Simulation summary

According to r2SCAN+U, with Eu²⁺ and U = 5 eV, orthorhombic EuAs2O4 (space group Aea2, orthorhombic) has an energy position of the first unoccupied 4f state from r²SCAN+U of 12.7 eV and a position of the highest occupied 4f level (r2SCAN+U) of 2.1 eV. At the r2SCAN+U, with Eu²⁺ and U = 5 eV level, triclinic Eu2PO3N (space group P-1, triclinic) shows an energy position of the first unoccupied 4f state from r²SCAN+U of 11.4 eV and a position of the highest occupied 4f level (r2SCAN+U) of 1.0 eV. At the r2SCAN+U, with Eu²⁺ and U = 5 eV level, EuClF (space group P4/nmm) shows an energy position of the first unoccupied 4f state from r²SCAN+U of 13.3 eV and a position of the highest occupied 4f level (r2SCAN+U) of 2.7 eV. According to r2SCAN+U, with Eu²⁺ and U = 5 eV, trigonal Eu(OH)2 (space group P-3m1, trigonal) has an energy position of the first unoccupied 4f state from r²SCAN+U of 13.4 eV and a position of the highest occupied 4f level (r2SCAN+U) of 2.9 eV. According to r2SCAN+U, with Eu²⁺ and U = 5 eV, hexagonal EuIn2As2 (space group P63/mmc, hexagonal) has an energy position of the first unoccupied 4f state from r²SCAN+U of 8.4 eV and a position of the highest occupied 4f level (r2SCAN+U) of -1.9 eV. According to r2SCAN+U, with Eu²⁺ and U = 5 eV, rhombohedral CaEuS2 (space group R-3m, rhombohedral) has an energy position of the first unoccupied 4f state from r²SCAN+U of 11.0 eV and a position of the highest occupied 4f level (r2SCAN+U) of 0.9 eV. According to r2SCAN+U, with Eu²⁺ and U = 5 eV, tetragonal EuCu2Ge2 (space group I4/mmm, tetragonal) has an energy position of the first unoccupied 4f state from r²SCAN+U of 9.2 eV and a position of the highest occupied 4f level (r2SCAN+U) of -1.1 eV. According to r2SCAN+U, with Eu²⁺ and U = 5 eV, monoclinic europium(II) sulfate (space group P21/m, monoclinic) has an energy position of the first unoccupied 4f state from r²SCAN+U of 13.4 eV and a position of the highest occupied 4f level (r2SCAN+U) of 2.4 eV. At the r2SCAN+U, with Eu²⁺ and U = 5 eV level, SrEu(SO3)2 (space group Pm) shows an energy position of the first unoccupied 4f state from r²SCAN+U of 12.3 eV and a position of the highest occupied 4f level (r2SCAN+U) of 1.5 eV. According to r2SCAN+U, with Eu²⁺ and U = 5 eV, EuMg(CO3)2 (space group R-3c) has an energy position of the first unoccupied 4f state from r²SCAN+U of 12.9 eV and a position of the highest occupied 4f level (r2SCAN+U) of 2.3 eV. At the r2SCAN+U, with Eu²⁺ and U = 5 eV level, Eu2BN2Br (space group Pnnm) shows an energy position of the first unoccupied 4f state from r²SCAN+U of 10.8 eV and a position of the highest occupied 4f level (r2SCAN+U) of 0.6 eV. According to r2SCAN+U, with Eu²⁺ and U = 5 eV, tetragonal Li2EuGeS4 (space group I-42m, tetragonal) has an energy position of the first unoccupied 4f state from r²SCAN+U of 10.7 eV and a position of the highest occupied 4f level (r2SCAN+U) of 0.2 eV.